ZrTi5N6 (P4/mmm), neutral N interstitial, 48-atom cell, from the pure elements
functional: r2SCAN meta-GGA
ΔEf: 3.16 eV

NiRu2B2 (P4/mbm, tetragonal), substitutional copper impurity at the ruthenium site, 1 in 16
functional: AM05
DOS within ~0.4 eV of EF: 0.637 states/eV per atom

MgAlInTe4 (Ama2)
functional: r2SCAN meta-GGA
electron effective mass m*: 0.20 m_e

Zn2MgK3As3O12 (C2, monoclinic)
functional: HSE06 hybrid DFT
theoretical bandgap: 5.30 eV

scheelite-type ScLiF4
functional: HSE06 hybrid DFT
theoretical widest DOS gap near the Fermi level EF: 8.821 eV
theoretical HOMO-LUMO energy gap ΔEHL: 8.821 eV

Rh3Pt (I4/mmm), neutral Rh vacancy (site 2 of 2), 32-atom cell
functional: DFT (PBEsol)
DOS within ~0.4 eV of EF: 1.484 states/eV per atom

Al3RhSc2YSi2 (Amm2, orthorhombic), neutral rhodium monovacancy, 36-atom cell
functional: SCAN+rVV10
DOS within ~0.4 eV of EF: 0.375 states/eV per atom

Ge3Si (Pmma, orthorhombic), substitutional antimony impurity at the germanium site (site 1 of 3), 1 in 24
functional: r2SCAN+SOC
remark: doubtful
substitution energy E_sub: 1.06 eV